Calculated properties

* ZrZnInAl (Pmmm), Co substituting for Zn, 1 in 8: hybrid DFT (HSE06) density of states within about 0.4 eV of the Fermi energy 0.236 states/eV per atom, spin polarisation in the vicinity of the Fermi level -1.16 %, total spin magnetic moment of the cell 1.893 μ_B, maximum spin magnetic moment on a single atom 1.991 μ_B
* Hf3Nb3TiC7 (No. 8), V_C[0] (site 4 of 7), supercell size: 42 atoms, reference: pure elements: PET-OMAD-S (machine-learned potential) E_form 0.9 eV
* Mg6Pd2AlGa (No. 25): BEEF-vdW (remark: doubtful: it relaxed to a cell whose proportions differ from the given one's by over 8%) density of states within about 0.4 eV of the Fermi energy 0.345 states/eV per atom, formation energy referenced to the Pmmn phases of Mg3PdGa and Mg3PdAl 1.116 meV per atom
* Sr2Bi2O5 (P21/m), Ge substituting for Bi (site 2 of 2), 1 in 8: r²SCAN+D3(BJ)-ATM calculated largest eigenvalue gap in the neighborhood of the Fermi level 1.170 eV, calculated HOMO-LUMO gap 1.170 eV
* romarchite (SnO): DFT-PBEsol density of states within about 0.4 eV of the Fermi energy 0.053 states/eV per atom
* Rb3Mn2Br7 (No. 139), V_Mn[0], supercell size: 24 atoms: DFT (r2SCAN) (remark: not the ground state) average outward relaxation of the first-neighbor shell around the defect 0.209 Å, maximum displacement of a host atom from its unrelaxed position 0.236 Å
* Rb6HgS4 (No. 186), Br_S (8-fold site), sublattice concentration 1/16: SCAN+rVV10 (remark: doubtful: it includes the strain energy of another functional's geometry) substitution energy -0.2 eV
* Mg2Pt4Pd2B, (101)-oriented film, ~9 Å slab cut parallel to {111} of the cubic parent structure, with Cd occupying the outermost Mg sites: hybrid DFT (HSE06) (remark: doubtful) density of states within about 0.2 eV of the Fermi energy 0.311 states/eV per atom
* TaVSn2Se8 (No. 2): MS-B86bl magnetization M 0.1 Bohr magnetons per atom
* Cr2Hf2C3 (No. 160): DFT (r2SCAN) density of states within about 0.4 eV of the Fermi energy 0.346 states/eV per atom, spin polarisation in the vicinity of the Fermi level 1.37 %, maximum spin magnetic moment on a single atom 2.495 μ_B
* Hf2TiMoSi2 (No. 11): r²SCAN+SOC density of states within about 0.4 eV of the Fermi energy 0.597 states/eV per atom
* WMoSeTe3 (No. 25), V_W[0] (next to 2 Se and 4 Te), supercell size: 24 atoms: r²SCAN+rVV10 average outward relaxation of the first-neighbor shell around the defect -0.047 Å, maximum displacement of a host atom from its unrelaxed position 0.133 Å
* MnRuIrGe (No. 216), (110) slab, t_film = 8.5 Å: PBEsol+DMFT largest paramagnetic-state d-shell local moment at long times 3.942 μ_B, max. instantaneous d moment 4.043 μ_B
* Ca2BiAs (No. 123), (110) slab, t_film = 12.5 Å: r²SCAN+SOC WF 3.6 eV
* η-Ti4Cu2O, Zr_Ti (6-fold site), sublattice concentration 1/16: MACE-MPA-0 (machine-learned potential) substitution energy 0.5 eV
* Fe2NiW (P4/mmm): DFT-PBEsol magnetization M 0.4 Bohr magnetons per atom